Simulation summary

HSE06 ΔSCF on r2SCAN+rVV10 geometries gives a Cl atom (bonded to Si of the surface) of reacted SiCl4 (split into Cl3Si (on O) and Cl (on Si)) on amorphous SiO2 surface at a coverage of 4.1 Si-CH3 groups per nm² (coverage 0.69 per nm²) (remark: not checked against measurements; one small patch, and a learned potential made the glass; other products may be lower) a core-level Cl 2p3/2 binding-energy shift (relative to Cl bonded to Si in gaseous SiCl4) of -1.52 eV. PBEsol ΔSCF on r2SCAN+rVV10 geometries predicts that a Cl atom (bonded to Mo) of intact adsorbed MoCl5 on bare Ru(0001) slab (coverage 0.99 per nm²) (remark: not checked against measurements; a charge-transfer final state, so the main line may lie higher) has a core-level Cl 2p3/2 binding-energy shift (relative to Cl bonded to H in gaseous HCl, after adding the adsorbate-free surface's work function) of -4.83 eV. r2SCAN ΔSCF on r2SCAN+rVV10 geometries predicts that a Cl atom (in ClHSi; bonded to Si) of reacted SiH2Cl2 (split into ClH2Si (on Co and Si) and Cl (on Co and Si)) on bare CoSi2(111), ending in a Si-Co-Si trilayer (coverage 0.91 per nm²) (remark: not checked against measurements; other products may be lower) has a core-level Cl 2p3/2 binding-energy shift (relative to Cl bonded to Si in gaseous SiH2Cl2, after adding the adsorbate-free surface's work function) of -2.04 eV, an initial-state part of the Cl 2p3/2 shift (relative to Cl bonded to Si in gaseous SiH2Cl2, after adding the adsorbate-free surface's work function) of 0.36 eV and a final-state (screening) part of the Cl 2p3/2 shift (relative to Cl bonded to Si in gaseous SiH2Cl2, after adding the adsorbate-free surface's work function) of -2.40 eV. PBEsol ΔSCF on r2SCAN+rVV10 geometries gives a Cl atom (in ClH2Si; bonded to Si) of the adsorbed product of the step SiH2Cl2 → SiH2Cl* + Cl* on bare Cu(111) (coverage 1.14 per nm²) (remark: not checked against measurements; the product may have lower forms) a core-level Cl 2p3/2 binding-energy shift (relative to Cl bonded to Si in gaseous SiH2Cl2, after adding the adsorbate-free surface's work function) of -2.68 eV. RPBE ΔSCF on r2SCAN+rVV10 geometries gives a Cl atom (bonded to Hf) of intact adsorbed HfCl4 on bare NiSi(010), in the setting Pnma, whose b is the shortest axis (coverage 0.89 per nm²) (remark: not checked against measurements; the thin slab distorts; the surface is metastable, as it has a lower form) a core-level Cl 2p3/2 binding-energy shift (relative to Cl bonded to Hf in gaseous HfCl4, after adding the adsorbate-free surface's work function) of -2.67 eV. r2SCAN ΔSCF on r2SCAN+rVV10 geometries predicts that a Cl atom (bonded to 2 Zr of the surface) of the adsorbed product of the step HfCl4 → HfCl3* + Cl* on bare monoclinic ZrO2(-111) (coverage 0.75 per nm²) (remark: not checked against measurements; the product may have lower forms) has a core-level Cl 2p3/2 binding-energy shift (relative to Cl bonded to Hf in gaseous HfCl4) of -2.97 eV, an initial-state part of the Cl 2p3/2 shift (relative to Cl bonded to Hf in gaseous HfCl4) of -1.50 eV and a final-state (screening) part of the Cl 2p3/2 shift (relative to Cl bonded to Hf in gaseous HfCl4) of -1.47 eV. r2SCAN ΔSCF on r2SCAN+rVV10 geometries predicts that a Cl atom (in Cl2Hf; bonded to Hf) of reacted HfCl4 (split into Cl2Hf (on N and Si) and 2 × Cl (on Si)) on bare β-Si3N4(10-10) (coverage 0.76 per nm²) (remark: not checked against measurements; other products may be lower) has a core-level Cl 2p3/2 binding-energy shift (relative to Cl bonded to Hf in gaseous HfCl4) of -1.03 eV, an initial-state part of the Cl 2p3/2 shift (relative to Cl bonded to Hf in gaseous HfCl4) of 0.14 eV and a final-state (screening) part of the Cl 2p3/2 shift (relative to Cl bonded to Hf in gaseous HfCl4) of -1.17 eV. PBEsol ΔSCF on r2SCAN+rVV10 geometries predicts that a Cl atom (in Cl3Ti; bonded to Ti) of the adsorbed product of the step TiCl4 → TiCl3* + Cl* on bare Rh(111) slab (coverage 1.01 per nm²) (remark: not checked against measurements; the product may have lower forms) has a core-level Cl 2p3/2 binding-energy shift (relative to Cl bonded to Ti in gaseous TiCl4, after adding the adsorbate-free surface's work function) of -2.75 eV.